Within PET-OMATPES (a learned potential that was trained on r²SCAN), at its own relaxed structure and not DFT's, SnF4 (I4/mmm) is found to have a heat of formation of -2.6 eV per atom. In the lab, it shows a formation enthalpy of -1188 kJ/mol (298.15 K). Within rVV10, Rh$_2$S$_3$ (Pbcn, no. 60) is found to have a heat of formation of -0.5 eV per atom. In the lab, it shows a formation enthalpy of -243 kJ/mol, or -0.504 eV/atom (orthorhombic, 298 K). Rb$_2$Cu$_2$TiS$_4$ (P4$_2$/mcm, no. 132) was studied in revTPSS, where its heat of formation equals -1.0 eV per atom. ZnAs2 (P21/c) was studied in optB86b-vdW, where its heat of formation equals -0.1 eV per atom. As measured, it has a formation enthalpy of -7.6 kcal/mol (298 K).